{"formula": "amorphous Ga-Zn oxide (Ga:Zn = 5:1)", "case": "Ga atom (with a share of the trapped electrons; neighbours O at 1.87, 1.88 and 1.91 Å; nearest metal Ga at 2.43 Å; 2.99 Å from the defect) at interstitial H (charge -1; as a hydroxyl; nearest metals Ga at 2.4 Å, Ga at 2.5 Å, Ga at 2.8 Å, Ga at 3.0 Å and Ga at 3.2 Å)", "xc": "LAK ΔSCF on r2SCAN geometries", "remark": "not checked against measurements; a learned potential made the glass; metals trap two of the electrons; includes a lasting rearrangement of the glass; without the cell's charged background, about 0.2 eV higher per unit of positive charge", "Ga 2p binding energy relative to the average for gallium in the defect-free film [eV]": -1.17}